compound	symmetry	theory	remark	result
Sr2AuO2Cl	R-3m	WC	doubtful	hole mass (harmonic mean over directions) 5.686 m_e
HfZrN2O	I4mm	PBEsol+U	doubtful	hole mass (harmonic mean over directions) 0.582 m_e
K2BiIO6	Fm-3m	DFT (PBEsol)	doubtful: two programs disagree under PBEsol	hole mass (harmonic mean over directions) 0.665 m_e
Ga4SeS3Te2	Cm	WC	doubtful	hole mass (harmonic mean over directions) 0.535 m_e
InAlPSb	P3m1	TASK	-	hole mass (harmonic mean over directions) 0.267 m_e
RbInF2Cl2	P4/mmm	DFT (r2SCAN)	-	hole mass (harmonic mean over directions) 0.883 m_e; median energy of the optical transitions 11.03 eV
FeOsC8O8	C2/m	r2SCAN+rVV10	-	hole mass (harmonic mean over directions) 2.622 m_e; highest zone-centre vibration of the computed cell 2181 cm⁻¹; energy of mixing from OsC4O4 and FeC4O4 in the Ibam structure -0.218 meV/atom
BeZnTe2	I-42d	DFT (r2SCAN)	-	hole mass (harmonic mean over directions) 0.275 m_e
CdHg3Zn2S6	P3m1	DFT (PBEsol)	doubtful: the gap is so narrow that the bands may be inverted	hole mass (harmonic mean over directions) 0.114 m_e
Sc2InYN4	R-3m	DFT (r2SCAN)	-	hole mass (harmonic mean over directions) 0.423 m_e
AgSn2Br5	C2/c	DFT (PBEsol)	doubtful	hole mass (harmonic mean over directions) 0.864 m_e
Sr2La2O2S3	C2/m	DFT (r2SCAN)	doubtful	hole mass (harmonic mean over directions) 1.236 m_e